Calculated properties

[r2SCAN] NiCuAl2 in P4/mmm, +1% uniaxial strain along [001]: lowest Γ-point phonon frequency excluding acoustic modes (imaginary reported as negative) = 155.3 cm^-1